Computed values

compound  system  functional  remark  result
subsurface fluorine occupying an interstitial position in Mo(100)  weakest-bound F at 10.1 atoms/nm² (8/cell), most stable site at 2.15–4.3 Å depth, others still adsorbed  r2SCAN+rVV10 on rescaled rev-vdW-DF2 geometries  the same calculation in rev-vdW-DF2 missed its lab check on pure metals  E_rel with respect to F_ads 5.62 eV
cubic In₂O₃  Ru incorporated on the In sublattice (Ru_In), site In (S₆), q = +2, 3 unpaired electrons, free-carrier scattering off, N_def = 1×10²⁰/cm³  HSE06 (partly with r2SCAN force constants) + T-matrix and Boltzmann transport  the same calculation in r2SCAN missed its lab check on dopants that give free carriers; leaves out scattering by the defect's spin or reorientation; the change in the bonds probably reaches beyond the atoms calculated  ⟨τ_ph-def⁻¹⟩ at 0.5 THz (mass difference only) 0.00021 ns⁻¹; ⟨τ_ph-def⁻¹⟩ at 1 THz (mass difference only) 0.0034 ns⁻¹; ⟨τ_ph-def⁻¹⟩ at 1.5 THz (mass difference only) 0.018 ns⁻¹; ⟨τ_ph-def⁻¹⟩ at 2 THz (mass difference only) 0.069 ns⁻¹; ⟨τ_ph-def⁻¹⟩ at 3 THz (mass difference only) 1.1 ns⁻¹; ⟨τ_ph-def⁻¹⟩ at 4 THz (mass difference only) 1.7 ns⁻¹
single W adatom on Cu(111) with Ni in a quarter of its top layer  -  transition-state theory on r2SCAN+rVV10  not checked against measurements; the added element's arrangement is assumed; the prefactor is assumed, and may be tenfold off  adatom-surface atom exchange rate per path at 25 °C 5.3e-05 s⁻¹; adatom-surface atom exchange rate per path at 100 °C 0.11 s⁻¹; adatom-surface atom exchange rate per path at 250 °C 660 s⁻¹; adatom-surface atom exchange rate per path at 400 °C 83000 s⁻¹
Ba-substituted Ruddlesden-Popper Sr₅Ti₄O₁₃ (4 Ba on Sr sites per 2 f.u.)  lowest-energy arrangement found, fully relaxed cell, Fmm2  PBEsol  not checked against measurements  lowest zone-center optical phonon frequency of the 44-atom cell without LO-TO splitting 53 cm⁻¹; highest zone-centre optical phonon frequency in the 44-atom cell without LO-TO splitting 798 cm⁻¹
amorphous In-Zn oxide (In:Zn = 2:1)  O atom (bonded to 4 In; 3.99 Å from the defect) at interstitial H (charge -1; as H on metal; nearest metals In at 1.8 Å, In at 1.9 Å, Zn at 2.6 Å, In at 3.2 Å and Zn at 3.5 Å)  HSE06 on r2SCAN geometries  such values missed their lab check; a learned potential made the glass; usually not the lowest form at this charge  nuclear quadrupole coupling constant C_Q of ¹⁷O -1.39 MHz
the gas-phase dissociative electron attachment e⁻ + YH(NMe2)2 → YH(NMe2)⁻ + NMe2  -  CCSD(T)//ωB97X-D3(BJ)  not checked against measurements  E_th (thermochemical, 0 K) 2.81 eV
bare anatase-phase TiO₂ (101) substrate  C atom (bonded to H and 2 C; one of 3 alike) of intact adsorbed pyridine, coverage 0.86 × 10¹⁴ cm⁻²  HSE06 ΔSCF on r2SCAN+rVV10 geometries  -  E_B(C 1s) (adsorbate-free surface E_vac = 0, calibrated to one experimental line) 290.97 eV
GaN (P63mc) with Hg on 6.25% of the Ga sites (2.7×10²¹ cm⁻³)  periodic array of neutral dopants, at the undoped r2SCAN lattice, no spin-orbit coupling  HSE06 on r2SCAN geometries  not checked against measurements  theoretical undoped host band gap 3.199 eV